* 3C-CSi, +1% biaxial strain in the (110) plane: GFN1-xTB (tight binding) (remark: doubtful) electron effective mass 0.43 mₑ; vs measured: unstrained CSi (cubic, F-43m): electron mass 0.345 m_e (average mass at X valley)
* Bi2CaMg2 (space group P-3m1, No. 164): DFT-PBEsol electron effective mass 0.04 mₑ
* InAlP2 (space group P-4m2): DFT-PBE electron effective mass 0.34 mₑ
* AlAs2B (space group P-4m2, No. 115), +2% biaxial strain in the (001) plane, other dimensions held: WC (remark: doubtful) electron effective mass 0.21 mₑ
* AlN2Sc (space group P-4m2, No. 115), +1.5% biaxial strain in the (100) plane, other dimensions held: GLLB-SC electron effective mass 0.73 mₑ
* MgZnO2 (space group P-6m2), -3% biaxial strain in the (0001) plane, other dimensions held: DFT-PBE electron effective mass 0.26 mₑ
* HgSSe2Zn2 (space group I-4m2, No. 119): DFT-PBEsol electron effective mass 0.05 mₑ
* lime (CaO), +1.6% uniaxial strain along [111]: DFT (LDA) electron effective mass 0.55 mₑ; vs measured: unstrained CaO (phase not stated): electron mass 0.68 m_e (700 to 800 K, polaron, Hall mobility)